DFT-r2SCAN run on K2CN2 (C2/m) finished: CBM effective mass = 0.70 m0
DFT-PBEsol run on AgScSe2 (P3m1), on the lattice of AgAlSe2 finished: CBM effective mass = 0.54 m0
DFT-PBEsol run on monoclinic Cu2SiS3 (Cc) finished: CBM effective mass = 0.21 m0
vdW-DF-cx run on C24H16F4I2N2 (P-1) (remark: doubtful: the k-points may have missed a band edge, or a crossing of bands) finished: CBM effective mass = 8.06 m0
AM05 run on RbLiHgTe2 (I-4m2) finished: CBM effective mass = 0.11 m0
HLE17 run on CsBr3 (R-3m) finished: CBM effective mass = 1.86 m0
DFT (LDA) run on C4Cl4S3 (P-1), at 1 gigapascals finished: CBM effective mass = 1.06 m0
r²SCAN+rVV10 run on SiN2 (Pa-3), -2.4% uniaxial strain along [001] finished: CBM effective mass = 0.65 m0